First-principles data

We ran r2SCAN+rVV10 on rhombohedral TlH3Cl6 in No. 160 and found that its average electron effective mass is 2.30 m₀. When triclinic C20H32Cl9In3P4 in No. 1 is calculated with r2SCAN+rVV10, the average electron effective mass is 5.30 m₀. When trigonal ordered AgIn0.5Al0.5O2 in No. 164 is calculated with r2SCAN meta-GGA, the average electron effective mass is 0.40 m₀. When rhombohedral KRh(SeO4)2 in No. 148 is calculated with r2SCAN meta-GGA, the average electron effective mass is 4.20 m₀. When cubic Sr6Sn2NF in No. 225 is calculated with r2SCAN+rVV10, the average electron effective mass is 0.09 m₀. We ran r2SCAN+U on triclinic Li2Mn5O10 in No. 2 and found that its average electron effective mass is 3.30 m₀. We ran r2SCAN+rVV10 on monoclinic C2H6ClN3OS in No. 14 and found that its average electron effective mass is 5.70 m₀. We ran r2SCAN+rVV10 on monoclinic Rb2CeP2S7 in No. 5 and found that its average electron effective mass is 22.00 m₀.